Computed values

Formula	Symmetry	Method	Remark	ΔE_mix vs. I4/mmm Ta2W2Ru and I4/mmm Ta2W2Cu [meV/atom]
Ta4W4CuRu	Cmmm	DFT-LDA	doubtful: it includes the strain energy of another functional's geometry	24.15